Computed values

At the harmonic transition-state theory on r2SCAN+rVV10//rev-vdW-DF2 level, the conversion of C6H6* and O* to OH* and cyclic CCHCHCHCHCH* on rhodium (111) (remark: the same calculation in rev-vdW-DF2 missed its lab check on barriers; the slab's lower magnetic state isn't used) shows a log10(kf/s⁻¹) at 200 °C, per site at unit coverages of -4.4, a log10(kf/s⁻¹) at 300 °C, per site at unit coverages of -1.3, a log10(kf/s⁻¹) at 400 °C, per site at unit coverages of 1.0 and a log10 of the reverse rate coefficient in s⁻¹ per surface site at 300 °C, for unit coverages of the reacting species of 5.1.
At the rev-vdW-DF2 level, the reaction SiCl3CH2CHCH2* → SiCl2CH2CHCH2* + Cl* on Co/Si-terminated CoSi(100) (remark: this method missed its lab check; DFT didn't follow the whole path) shows a transition-state energy referenced to the vapour-phase reactant of -1.38 eV.
According to RPBE//rev-vdW-DF2, the reaction Si(CH3)3(OC(CH3)(CHC(CH3)(O)))* → Si(CH3)2(OC(CH3)(CHC(CH3)(O)))* + CH3* on Mo(110) (remark: it probably has a faster way to split; only an estimate, as no saddle converged) has a forward barrier Ea,fwd, referenced to the adsorbed reactant of 0.43 eV and a transition-state energy referenced to the vapour-phase reactant of -0.29 eV.
At the HSE06 on r2SCAN geometries level, an O atom (neighbours Ga at 1.81 Å (which has 4 O), In at 2.04 Å (5 O), In at 2.22 Å (6 O); 2.91 Å from the defect) at an O vacancy holding one H (charge -1; as H on metal; the missing O was bonded to 1 In and 2 Ga; nearest metals Ga at 1.8 Å, In at 2.0 Å, Ga at 2.7 Å, Ga at 3.0 Å and Ga at 3.5 Å) in amorphous In-Ga oxide (In:Ga = 3:1) (remark: such values missed their lab check; a learned potential made the glass; it may ionize in a larger cell; metals trap two of the electrons, and in HSE06 such forms are almost never as stable as charge +1) shows an oxygen-17 quadrupolar coupling C_Q of 5.49 MHz and an asymmetry parameter η of the electric field gradient tensor of 0.10.
At the r²SCAN level, an O atom (bonded to 2 In and 1 Zn; 3.76 Å from the defect) at interstitial H (charge -1; as a hydroxyl; nearest metals Ga at 2.3 Å, Ga at 2.6 Å, In at 2.9 Å, Ga at 2.9 Å and Zn at 3.0 Å) in InGaZnO4 quenched into the amorphous state at 270 K ps⁻¹ (remark: not checked against measurements; a learned potential made the glass; metals trap two of the electrons, and in HSE06 such forms are almost never as stable as charge +1; includes a lasting rearrangement of the glass; without the cell's charged background, about 0.2 eV higher per unit of positive charge; with the core hole its sign may differ) shows an O 1s XPS binding energy shift (initial-state approximation) referenced to the mean of all O sites in the defect-free film of -0.74 eV and a defect-induced initial-state shift in the O 1s binding energy of the same atom of -0.22 eV.
At the r2SCAN on r2SCAN+rVV10 geometries level, a surface N atom (bonded to 2 H and Si, and to Hf of the adsorbate; donating an H bond to Cl, donating an H bond to N; level with the adsorbate-free surface's top heavy atom; one of 2 alike) beside intact adsorbed HfCl4 on β-Si3N4 (10-10) with surface densities of 4.5 nm⁻² for NH2 and 4.5 nm⁻² for NH (surface coverage 0.76 nm⁻²) shows a ground-state Bader charge of N of -1.68 e and a Bader charge on N in the core-hole state, including the charge of the hole of -1.50 e.
According to r2SCAN+rVV10, the reaction HCl(g) → HCl(surface, split or whole) on initially bare α-quartz SiO2(0001), closed by siloxane bridges, after adsorbing 4.9 HCl per nm² (1.44 nm² cell) (remark: not checked against measurements; a rebuilt layer, which a real surface needn't reach) has a cumulative average reaction energy up to this coverage, starting from zero of -0.80 eV and an average reaction energy from 3.5 per nm² to this coverage of -0.93 eV.
At the RPBE on rescaled r2SCAN geometries level, H trapped at a vacancy of Ta in TaN [P-6m2] (H next to 2 Ta and 4 N) (remark: not checked against measurements) shows an Eb of interstitial H to the vacancy (no ZPE, Eb > 0 for attraction) of 1.24 eV and a vacancy trap binding energy for the hydrogen interstitial (attraction positive, r2SCAN ZPVE included) of 1.28 eV.